First-principles data

According to r²SCAN, the point defect In_Zn in a sheet of SnZnSSe (1 in 9) has a cell parameter a of 3.890 Å, a vertical distance between the top and bottom atoms of 5.223 Å, an average distance from the dopant site to its 3 nearest neighbors of 2.498 Å and a change in the in-plane area per atom of 0.706 %.
According to vdW-DF3-opt1, RuAl5 in I4/mcm has a N(E) within ~0.4 eV of EF of 0.452 states/eV per atom.
At the LDA level, the neutral point defect V_N (next to 2 Ti and 4 Zr) in Zr₃TiN₄ in Cmmm, no. 65 (32-atom cell) shows a N(E) within ~0.4 eV of EF of 0.368 states/eV per atom.
According to r2SCAN+SOC, the SrLaGa₂(010) surface in P2₁/m, no. 11 (10.8 Å film) (remark: doubtful: it includes the strain energy of another functional's geometry) has a surface energy per unit area of 0.89 J m⁻².
According to HSE06, the (010) surface of CoCu3 in C2/m (3.7 Å film) has a workfunction of 4.25 eV.
At the r2SCAN+D3(BJ) level, Ir4SeO7 in R-3 (close pair) (remark: doubtful: it includes the strain energy of another functional's geometry) shows a pair association energy (negative favors association) of -1.414 eV.
According to rVV10, the point defect Al_Pt (site 3 of 5) in Pt₅S₄Se₅Te in P3m1, no. 156 (1 in 15) has a N(E) within ~0.4 eV of EF of 0.272 states/eV per atom.
At the HSE06 level, the (100) surface of PbS2 in Pnnm (10.8 Å film) shows an E_vac − E_CBM of 3.60 eV.
According to HSE06, the (110) surface of TiNb2CN2 in I4/mmm (4.3 Å film) has a theoretical band gap of 0.00 eV.
At the r²SCAN level, a neutral Co vacancy in Ta2CoAl3 in R-3m (24-atom cell) shows a N(E) within ~0.4 eV of EF of 0.741 states/eV per atom.
At the r²SCAN level, the PuIn(101) surface in P4/mmm, no. 123 (10.5 Å film) shows a net magnetization of 2.88 μ_B/atom.
According to PBEsol, the Ti₅MoZn₄(110) surface in P4/mmm, no. 123 (6.7 Å film) has a workfunction of 4.42 eV.
According to HSE06, Br substituting for S (site 2 of 3) in BeZn5S3Se3 in Cm (1 in 9) has a substitutional energy of 2.42 eV.
According to r2SCAN+D3(BJ)-ATM, the neutral point defect V_Hf (site 2 of 4) in Hf₄ZrSe₈Te₂ in P3m1, no. 156 (45-atom cell, from the pure elements) has a formation enthalpy of 5.16 eV.
According to r2SCAN+SOC, the neutral point defect Zn_Al (site 3 of 3) in Ba₂Ag₃ZnAl₄ in P4̄m2, no. 115 (30-atom cell) has a N(E) within ~0.4 eV of EF of 0.500 states/eV per atom.
At the HSE06 level, the neutral point defect Oᵢ in MgLaScIn in F4̄3m, no. 216 (32-atom cell) shows a N(E) within ~0.4 eV of EF of 0.523 states/eV per atom.
According to HSE06, the point defect Zn_Bi (site 2 of 2) in rhombohedral barium bismuthate (1 in 6) (remark: doubtful: the cell isn't fully relaxed) has a substitutional energy of 0.27 eV.
At the PBEsol level, LiSbO₂ in P2₁/m, no. 11 shows a cell parameter a of 5.084 Å, a b lattice parameter of 4.036 Å, a unit-cell parameter c of 6.146 Å, a mass per unit volume of 4.645 g/cm3, an avg. NN distance rNN of 1.928 Å and a ∠(a, c) of the conventional cell of 114.4 degrees.
At the r²SCAN level, a (010) film of MgOsO₄ (about 13 Å thick ({110} on the underlying tetragonal axes), with Se for the outermost O) shows a N(E) within ~0.2 eV of EF of 0.231 states/eV per atom and a spin polarisation of the electronic states near the Fermi level of 50.22 %.
At the PBEsol level, the point defect Ir_Si in β-cristobalite silica in I4̄2d, no. 122 (12.5% Ir) shows a total magnetization of the cell of 1 μ_B and a largest local spin magnetic moment μ_spin of 0.453 μ_B.
At the vdW-DF2 level, the point defect Cu_Ni (site 1 of 3) in Mg₃Ni₅O₈ in R3̄m, no. 166 (1 in 10) (remark: not the ground state; doubtful: it includes the strain energy of another functional's geometry) shows a substitutional energy of 0.02 eV.
According to LDA, a sheet of scandium thiophosphate in P1̄, no. 2 (1 layer) has an ionisation energy of 6.57 eV.
At the LDA level, the Pu₂Pd₂In(101) surface in P4/mbm, no. 127 (5.2 Å film) (remark: not the ground state) shows a N(E) within ~0.2 eV of EF of 3.784 states/eV per atom, a spin polarisation of the electronic states near the Fermi level of 87.84 % and a largest local spin magnetic moment μ_spin of 5.000 μ_B.
According to HSE06, LiScAs2O7 in C2 has a theoretical largest eigenvalue gap in the neighborhood of the Fermi level of 5.975 eV and a theoretical energy separation between the highest filled and lowest empty states of 5.975 eV.